| Formula | Space group | System | Method | Remark | Conduction-band effective mass [m_e] |
|---|---|---|---|---|---|
| LiInGeSe4 | No. 82 | - | GAM | - | 0.22 |
| NiAs-type BeSe | - | P = 2 GPa | PBEsol | - | 0.41 |
| ordered Ga0.4Al0.6P0.2As0.8 | No. 44 | - | r²SCAN | - | 0.18 |
| SnPb2STe2 | P-3m1 | - | r²SCAN | - | 0.15 |
| sodium ytterbium oxide NaYbO2 | No. 166 | - | r²SCAN | - | 0.40 |
| C4H5N3Se | No. 2 | cell parameters taken from C4H5N3S | r2SCAN+D3(BJ) | doubtful | 1.93 |
| lithium copper indium selenide LiCuIn2Se4 | No. 121 | - | PBEsol | doubtful: the gap is so narrow that the bands may be inverted | 0.06 |
| SrAg2GeS4 | No. 31 | (100) plane strained biaxially by +3%, remaining dimensions unchanged | r²SCAN | - | 0.23 |